Simulation summary

We ran r2SCAN meta-GGA on tetragonal ordered MgMnSn<sub>0.25</sub>Si<sub>0.5</sub>Ge<sub>0.25</sub> (space group I4mm) and found that its heat of formation is -0.20 eV atom⁻¹.